First-principles data

We ran r²SCAN on an O atom (bonded to 1 In, 1 Ga and 1 Zn; 2.85 Å from the defect) at an O vacancy holding one H (charge +1; as H on metal; the missing O was bonded to 1 In, 1 Ga and 1 Zn; nearest metals Zn at 1.9 Å, Ga at 2.0 Å, In at 2.2 Å, Ga at 2.6 Å and Ga at 2.9 Å) in a-InGaZnO₄ (remark: such values missed their lab check; a learned potential made the glass) and found that its C_Q(¹⁷O) is 5.15 MHz and its asymmetry parameter η of the electric field gradient tensor is 0.09.